{"formula": "a-InGaZnO (In:Ga:Zn = 2:1:1)", "case": "In atom (bonded to 6 O; 2.72 Å from the defect) at interstitial H (charge -1; as a hydroxyl; nearest metals Ga at 2.5 Å, Ga at 2.6 Å, In at 2.7 Å, In at 2.7 Å and In at 2.8 Å)", "xc": "r²SCAN", "remark": "such values missed their lab check, which had only other elements; a learned potential made the glass; metals trap two of the electrons, and in HSE06 such forms are almost never as stable as charge +1; includes a lasting rearrangement of the glass", "quadrupole coupling C_Q of ¹¹⁵In [MHz]": 154, "field-gradient asymmetry η": 0.47}